Calculated properties

| compound | symmetry | method | formation energy [eV/atom] |
|---|---|---|---|
| ScWP2 | P1 | r2SCAN+rVV10 | -0.99 |